yttrium zinc germanide Y₂Zn₃Ge (Fmmm) by r²SCAN -> volume 19.9 Å³/atom